Calculated properties

Formula & Symmetry & System & Method & Remark & Result \\
\hline
atomic H adsorbed on Ni/Si-terminated NiSi(111) precovered with 0.6 iPr-dad per nm² & - & 1.54 nm² cell, iPr-dad: 1,4-diisopropyl-1,4-diazabutadiene & RPBE//rev-vdW-DF2 & the same calculation in rev-vdW-DF2 missed its lab check on clean surfaces & formation energy relative to H$_2$(g) -0.50 eV \\
monoclinic Ga$_2$O$_3$ & - & substitutional Te on the O site (Te$_{\mathrm{O}}$), O site with 3 Ga ligands, mean bond length 1.91 Å, net spin moment 1 μB when the charge is +1 and 0 μB when it is 0 & DD-r2SCAN & one charge is never the lowest (negative U); the host also self-traps holes; such values missed their lab check & E$_{em}$^vert (h⁺ capture, initial q = 0) 1.75 eV; E$_{abs}$ for hole photoemission to the valence band from q = +1 (vertical) 3.87 eV \\
loss of one H atom from adsorbed CH$_3$NHCCH$_2$ to the Co(0001) surface, leaving CH$_2$CNHCH$_2$* and H* & - & - & harmonic transition-state theory on optB88-vdW//rev-vdW-DF2 & the same calculation in rev-vdW-DF2 missed its lab check on barriers & log10(k$_f$/s⁻¹) at 200 °C 4.0; log10(k$_f$/s⁻¹) at 300 °C 5.5; log10(k$_f$/s⁻¹) at 400 °C 6.6; log10 of the reverse reaction rate per site in s⁻¹ at unit coverages and 300 °C 5.6 \\
clean In$_2$O$_3$(111) (bixbyite, space group Ia-3) & - & C atom (in C5H7O2; bonded to H and 2 C) of reacted acetylacetone (enol) (split into C5H7O2 (on In) and H (on O)), θ = 0.56 nm⁻² & r2SCAN ΔSCF on r2SCAN+rVV10 geometries & not checked against measurements; other products may be lower & shift in carbon 1s binding energy from that of carbon bonded to hydrogen and 2 carbon atoms in acetylacetone vapour -0.59 eV; initial-state part of the C 1s shift (relative to C bonded to H and 2 C in gaseous Hacac) 0.85 eV; final-state (screening) part of the C 1s shift (relative to C bonded to H and 2 C in gaseous Hacac) -1.44 eV \\
(001)Si/HfO$_2$ structure & - & Hf atom (bonded to 8 O at 2.03 to 2.81 Å; 3.0 Å into the amorphous HfO2 from the interface) in a stack & HSE06 hybrid DFT & one small model of the interface & Hf IAO charge (ground state) 1.54 e \\
gas-phase dissociative ionization e⁻ + SiH2(NsBu2) → SiH2 + NsBu2⁺ (rearranged) + 2 e⁻ & - & - & r2SCAN-D4//ωB97X-D3(BJ) & not checked against measurements & 0 K thermochemical threshold energy 7.62 eV \\
non-crystalline Al$_2$O$_3$ carrying 7.2 OH per nm² of surface & - & surface O atom (bonded to H and Al, and to Ga of the adsorbate; level with the adsorbate-free surface's top heavy atom) beside intact adsorbed GaCl3, θ = 0.90 nm⁻² & PBEsol ΔSCF on r2SCAN+rVV10 geometries & its lab check passed, but had no case like this; one small patch, and a learned potential made the glass; the surface is metastable, as it has a lower form; a bond of the surface opens & O 1s core-level binding energy (CLBE, from the surface's pre-adsorption vacuum level, aligned to one measured peak) 538.00 eV; binding energy offset of the oxygen 1s photoemission peak from the substrate's own peak 1.96 eV \\
gas-phase dissociation HfEtCl2 → HfEtCl + Cl & - & - & r2SCAN-D4//ωB97X-D3(BJ) & not checked against measurements; the spin-orbit correction may lower a closed shell slightly too much & dissociation energy at 0 K 5.44 eV \\
lutetium-doped zinc blende Ga$_{0.75}$Sc$_{0.25}$N, 4.17 at.% on the cation sublattice & - & fully relaxed, single Ga$_{34}$Sc$_{12}$Lu$_2$N$_{48}$ SQS & r2SCAN+rVV10 & not checked against measurements & a lattice parameter 4.609 Å \\
gas-phase dissociation AlCl2(NHMe) → AlCl2 + NHMe & - & - & ωB97M-V//ωB97X-D3(BJ) & not checked against measurements & dissociation energy at 0 K 4.32 eV \\
a-InZnO (In:Zn = 1:3) & - & O atom (bonded to 4 Zn; 2.74 Å from the defect) at interstitial H (charge -1; as H on metal; nearest metals Zn at 1.7 Å, Zn at 1.7 Å, In at 2.6 Å, Zn at 2.8 Å and Zn at 3.0 Å) & HSE06 on r2SCAN geometries & such values missed their lab check; a learned potential made the glass; usually not the lowest form at this charge; includes a lasting rearrangement of the glass & ¹⁷O quadrupole coupling C_Q (eQV_zz/h) -2.34 MHz \\
thermal ALD of NiSi2 on Si-terminated NiSi2(111) from Ni(CH2CHCH2)2, then SiH2I2 & - & doses: 10 Pa for 2 s then 100 Pa for 10 s, with 5 s purges & a mean-field microkinetic model on RPBE//rev-vdW-DF2 (worse than guessing on published processes) & this model missed its lab check; growth from the precursor alone may be false; the model has no sink for the precursor's carbon, so any that stays limits growth; saturation is unsure, as dense layers rebuild the surface; unlimited, CVD-like growth from an endless supply of gas, off the film's composition, with solid C favoured & net growth per cycle of nickel at a deposition temperature of 300 °C 12 atoms/nm²; net growth per cycle of silicon at a deposition temperature of 300 °C 0.00 atoms/nm² \\
the aqueous reaction HF + SiH2(OH)(SiH3) → SiH2F(SiH3) + H2O & - & undissociated molecules at 1 mol/L in pure water, no explicit solvent & PBE0-D3(BJ)/SMD//B3LYP-D4 & checked against only a few measurements; the continuum hydrates HF too weakly & free energy of reaction ΔG$_r$ (T = 25 °C) -30.2 kJ mol⁻¹ \\
one sodium atom on free-standing monolayer 1H-TaS$_2$ with oxygen in place of one sulfur of the upper face & - & - & rev-vdW-DF2 & not checked against measurements & permeation barrier through the sheet from the upper side, relative to the adsorption site where the atom lands 5.09 eV; out-of-plane diffusion barrier across the sheet from the bottom side, from the landing site 4.95 eV \\
wurtzite AlN alloyed with B at 8.33% of the cation sites & - & (0001)-oriented film at +3% biaxial strain, single Al$_{44}$B$_4$N$_{48}$ special quasirandom structure & r2SCAN+rVV10 & - & average Born effective charge of Al perpendicular to the c axis 2.54 e; average Born effective charge of Al along the c axis 2.75 e; average Born effective charge of B perpendicular to the c axis 2.43 e; average Born effective charge of B along the c axis 2.30 e; average Born effective charge of N perpendicular to the c axis -2.53 e; average Born effective charge of N along the c axis -2.72 e \\
the gas-phase ion-pair formation e⁻ + RuCp(SiH3)(CO) → RuCp(SiH3)⁻ + CO⁺ + e⁻ & - & - & ωB97M-V//ωB97X-D3(BJ) & not checked against measurements; a ground state's spin is unsure & 0 K thermochemical threshold energy 15.74 eV \\
Al in place of one Ni atom 4.2 Å below the Al/Ni-terminated NiAl(110) surface & - & - & BEEF-vdW on rescaled rev-vdW-DF2 geometries & the same calculation in rev-vdW-DF2 missed its lab check on pure metals & substitution energy ΔE$_{sub}$ (Al source: solid Al, Ni sink: bulk ferromagnetic Ni) 1.66 eV \\
thermal ALD of Mo on Mo(110) from Mo(N(CH3)2)4, then NH3, then H2 & - & doses: 10 Pa for 2 s then 100 Pa for 10 s then 100 Pa for 10 s, with 5 s purges & a mean-field microkinetic model on rev-vdW-DF2 (worse than guessing on published processes) & this model missed its lab check; the model has no sink for the precursor's carbon, so any that stays limits growth; saturation is unsure, as dense layers rebuild the surface; no growth of Mo, with solid MoC favoured; that may be false, as this functional puts deposition too far uphill & net growth per cycle of molybdenum at a deposition temperature of 400 °C 0.023 atoms/nm² \\
charge-compensated Ba-doped tetragonal ZrO$_2$ (P42/nmc) with Ba on 3.12% of cation sites and vacancies on 1.56% of O sites & - & in-plane cell vectors of the polar phase's (111) plane scaled by -1% biaxial strain, own orientation of lowest energy, one special quasi-random Zr$_{31}$BaO$_{63}$ cell & DFT (PBEsol) & not checked against measurements & calculated band-gap energy (counting any defect levels) 3.87 eV \\
aqueous-phase [Co(HO$_2$)(OH)(H$_2$O)$_4$] & - & octahedral, quartet, ligand bound by 1 O, protonated at O; ligand, in any protonation state: peroxide & ωB97M-V/SMD//B3LYP-D4 with 12 explicit outer waters & - & summed IAO partial charge of the outer waters -0.15 e \\
the gas-phase dissociative ionization e⁻ + MoCl5(NHMe2) → MoCl4(NHMe2) + Cl⁺ + 2 e⁻ & - & - & ωB97M-V//ωB97X-D3(BJ) & not checked against measurements & 0 K thermochemical threshold energy 14.58 eV \\
Ir & Fm-3m & jump of one solute V atom into a neighboring Ir vacancy, 2.72 Å jump with fractional vector 0, 0.5, 0.5 & r2SCAN meta-GGA & not checked against measurements; not relaxed in its magnetic state & migration energy E$_m$ 2.01 eV \\
gaseous AlH(vinyl) & - & name: hydrido(vinyl)aluminium & binary-encounter-Bethe (BEB) theory on Hartree-Fock orbitals with an ωB97M-V threshold & not checked against measurements & total ionization cross section at an incident electron energy of 50 eV 8.90 Å²; total ionization cross section at an incident electron energy of 70 eV 8.93 Å²; total ionization cross section at an incident electron energy of 100 eV 8.32 Å²; total ionization cross section at an incident electron energy of 200 eV 6.22 Å²; total ionization cross section at an incident electron energy of 500 eV 3.49 Å²; total ionization cross section at an incident electron energy of 1000 eV 2.08 Å² \\
one added water molecule (whole or as two hydroxyls) in amorphous In-Ga-Zn oxide (In:Ga:Zn = 2:1:1) & - & charge 0, as two hydroxyls, with O bonded to Zn at 2.07 Å, In at 2.16 Å, In at 2.55 Å, and O bonded to Zn at 1.99 Å, In at 2.10 Å & r2SCAN meta-GGA & a learned potential made the glass & highest harmonic wavenumber of the defect with the host atoms frozen 3772 1/cm; Bader charge averaged over those O atoms -1.25 e \\